Simulation summary

With vdW-DF-cx, we obtain for WRh3 (No. 139) a DOS within ~0.2 eV of E_F of 0.711 states/eV per atom and a relative energy vs. the P63/mmc polymorph of 47.83 meV/atom.